1. BaCu2O3 (space group No. 65), under biaxial strain of -1% in the (001) plane: hybrid DFT (HSE06) average DOS within approximately ±0.2 eV of the Fermi level 0.180 states/eV per atom